clean TiN (100) facet, reaction [C5H7O2]* + RuCpEt(CO)2 → [C5H7O2]Ru(C5H5)Et(CO)* + CO (RuCpEt(CO)2 = dicarbonyl(cyclopentadienyl)(ethyl)ruthenium) at a full inhibitor layer of acetylacetone (enol) (bound by Hacac → C5H7O2* + ½ H2; 3.4 per nm²), less one molecule per cell,, 1.78 nm² cell | optB88-vdW//r2SCAN+rVV10 (remark: not checked against measurements; from a constrained structure, not a true saddle; other bonds change too) | ETS relative to the separated reactants 2.57 eV
amorphous HfO₂ surface bearing 6.7 OH groups per nm², reaction Ge2H6 → Ge2H5* + H* (with the H going to the surface's O), 1.19 nm² cell | rev-vdW-DF2//r2SCAN+rVV10 (remark: not checked against measurements; one patch of a glass that a learned potential made; other bonds change too) | reaction energy to the adsorbed products relative to the separated reactants (annealed surface) -0.10 eV
SiO₂(101) (α-cristobalite, 4.9 single SiOH/nm²), reaction O-H* + HfCp(NMe2)3 → O-Hf(C5H5)(NMe2)2* + HNMe2 (HfCp(NMe2)3 = (cyclopentadienyl)tris(dimethylamido)hafnium), 1.63 nm² cell, gas at 10 Pa | transition-state theory on rev-vdW-DF2//r2SCAN+rVV10 (remark: this method missed its lab check on sticking probabilities; a lower path may exist) | kB T² d ln k/dT for the reaction from the adsorbed state at 250 °C 0.03 eV | log10[k(250 °C)/s⁻¹] for the adsorbed precursor state reacting 12.5 | log10 of the back-reaction rate constant in s⁻¹ at 250 °C 6.4 | log10 γ (γ = reaction probability per collision) at 250 °C 0.0
W (110), bare, reaction [C5H14NSi]* + Si(OH)(OtBu)3 → OH* + [C5H14NSi]Si(OtBu)3* (Si(OH)(OtBu)3 = tris(tert-butoxy)(hydroxy)silane) at a full inhibitor layer of (dimethylamino)trimethylsilane (bound by SiMe3(NMe2) → SiC5H14N* + ½ H2; 2.0 per nm²), 1.48 nm² cell, gas at 10 Pa | transition-state theory on r2SCAN+rVV10 (remark: not checked against measurements; from a constrained structure, not a true saddle; the final products' energy is unknown; with estimated vibrations) | log10 of the net turnover frequency in s⁻¹ at 150 °C, neglecting competing reactions -47.8 | log10 of the net turnover frequency in s⁻¹ at 250 °C, neglecting competing reactions -39.5 | log10 of the net turnover frequency in s⁻¹ at 350 °C, neglecting competing reactions -33.8
amorphous Si₃N₄, surface groups: 4.3 NH₂/nm² + 4.3 NH/nm², reaction Ru(tmm)(CO)3 → Ru(tmm)(CO)2* + CO (Ru(tmm)(CO)3 = tricarbonyl(trimethylenemethane)ruthenium) at a full inhibitor layer of octylphosphonic acid (bound by OctPO3H2 + NH2* → PC8H18O3* + NH3; 4.3 per nm²), less one molecule per cell,, 1.16 nm² cell | HSE06-D3(BJ)//r2SCAN+rVV10 (remark: not checked against measurements; a lower path may exist; a structure isn't fully relaxed; energies may be too low, as the slab itself rearranged; from a constrained structure, not a true saddle; its edge-sharing tetrahedra may be unusually reactive; one patch of a glass that a learned potential made; the reference layer relaxed to a lower form; the slab has a lower form) | ETS relative to the separated reactants 6.28 eV | ETS − EIS, with the adsorbed state as initial state (IS) 6.95 eV | change in transition-state energy due to the inhibitor (inhibited − uninhibited, most favorable site on each) 5.43 eV
Mo (110), bare, reaction MoO2Cl2 → MoO2Cl* + Cl* at a full inhibitor layer of benzenethiol (bound by PhSH → C6H5S* + ½ H2; 2.0 per nm²), 1.54 nm² cell | optB88-vdW//r2SCAN+rVV10 (remark: not checked against measurements; the inhibitors move aside, over an unknown barrier) | ETS relative to the separated reactants -1.63 eV | ETS − EIS, with the adsorbed state as initial state (IS) 0.42 eV | energy change of reaction from isolated reactants to adsorbed products -2.81 eV
Cu (111), bare, reaction Ru(PhEt)(Et-chd) → RuC8H12* + C8H10* (Ru(PhEt)(Et-chd) = (1-ethyl-1,4-cyclohexadiene)(ethylbenzene)ruthenium), 1.48 nm² cell | rev-vdW-DF2//r2SCAN+rVV10 (remark: not checked against measurements; a structure isn't fully relaxed) | reaction energy to the adsorbed products relative to the separated reactants (annealed surface) -1.16 eV
clean C54-TiSi₂(001) surface, MoCl5 adsorbed on a full inhibitor layer of ethanol (bound by EtOH → C2H5O* + H*; 5.1 per nm²), 1.57 nm² cell | optB88-vdW//r2SCAN+rVV10 (remark: not checked against measurements; the adsorbed precursor is ionized, so this holds only at about one per cell; the slab has a lower form) | adsorption energy of the intact molecule, negative when bound -1.45 eV
Ru (0001), bare, HfCl4 adsorbed on a full inhibitor layer of p-toluidine (bound by toluidine → C7H8N* + ½ H2; 1.9 per nm²), less one molecule per cell,, 1.57 nm² cell | transition-state theory on r2SCAN+rVV10 (remark: not checked against measurements; with estimated vibrations) | Arrhenius activation energy of molecular desorption at 250 °C 3.03 eV | base-10 logarithm of the Arrhenius A factor for non-dissociative desorption in s⁻¹ at 250 °C 17.6 | log10 of the first-order rate constant for molecular desorption in s⁻¹ at 150 °C -18.6 | log10 of the first-order rate constant for molecular desorption in s⁻¹ at 250 °C -11.6 | log10 of the first-order rate constant for molecular desorption in s⁻¹ at 350 °C -7.0
amorphous WO3 with 4.1 OH per nm² (a model of tungsten's native oxide), carrying the product of O-H* + Mo(MeCp)(CO)2(NO) → O-Mo(CO)2(NO)* + MeCpH, reaction Mo(CO)2(NO)* + H2 → Mo(CO)(NO)(H2)* + CO, 1.46 nm² cell, gas at 10 Pa | transition-state theory on r2SCAN+rVV10 (remark: not checked against measurements; an approximate top, which may be no true saddle; includes a rearrangement of the surface; one patch of a glass that a learned potential made; the precursor's own reaction is doubtful) | kB T² d ln k/dT for the reaction from the adsorbed state at 250 °C 1.50 eV | log10 of the first-order pre-exponential factor for reaction of the adsorbed species in s⁻¹ at 250 °C 14.4 | log10[k(250 °C)/s⁻¹] for the adsorbed precursor state reacting 0.0
amorphous Al2O3 with 7.2 OH per nm², reaction O-H* + Ru(acac)2(CO)2 → O-Ru(acac)(CO)2* + Hacac (Ru(acac)2(CO)2 = bis(acetylacetonato)dicarbonylruthenium), 2.22 nm² cell | ωB97M-V//r2SCAN+rVV10 (remark: not checked against measurements; one patch of a glass that a learned potential made; the slab has a lower form) | energy change of reaction from isolated reactants to adsorbed products -0.63 eV | overall reaction energy, separated reactants to separated products 1.02 eV | energy cost of desorbing the volatile by-product 1.65 eV